{"compound": "Nb2C", "space_group": "Pbcn", "system": "Ta substituting for Nb, 1 in 16", "method": "PBEsol", "density of states within about 0.4 eV of the Fermi energy [states/eV per atom]": 0.529}